First-principles data

LiAgNpO₅ in No. 15 / r²SCAN / magnitude of the Ag spin magnetic moment with spin-orbit coupling: 0.29 μB
LaAu₄Al in No. 65 / r²SCAN / Al 3p electron count per atom (filled states): 2.5 / mean energy of the filled aluminum 3p states measured from the Fermi level: -3.78 eV